First-principles data

1. 4-layer stack of H-MoTe2 in AbA BcB CaC AbA stacking, anion positions in capital letters, lowest atomic plane first: HSE06 on r2SCAN+rVV10 geometries (remark: not checked against measurements) layer 1 character of the conduction-band minimum (bottom layer = 1) 30 %, layer 2 character of the conduction-band minimum (bottom layer = 1) 43 %, layer 3 character of the conduction-band minimum (bottom layer = 1) 22 %, layer 4 character of the conduction-band minimum (bottom layer = 1) 5 %
2. 4-layer WS2 with AbA BcB CaC BcB stacking, anion positions in capital letters, lowest atomic plane first: rev-vdW-DF2 with spin-orbit coupling (remark: not checked against measurements) layer 1 character of the conduction-band minimum (bottom layer = 1) 32 %, layer 2 character of the conduction-band minimum (bottom layer = 1) 38 %, layer 3 character of the conduction-band minimum (bottom layer = 1) 20 %, layer 4 character of the conduction-band minimum (bottom layer = 1) 10 %
3. 4-layer MoSe2 with AbA CaC AbA BaB stacking, anion positions in capital letters, lowest atomic plane first: rev-vdW-DF2 with spin-orbit coupling (remark: not checked against measurements) layer 1 character of the conduction-band minimum (bottom layer = 1) 14 %, layer 2 character of the conduction-band minimum (bottom layer = 1) 42 %, layer 3 character of the conduction-band minimum (bottom layer = 1) 32 %, layer 4 character of the conduction-band minimum (bottom layer = 1) 12 %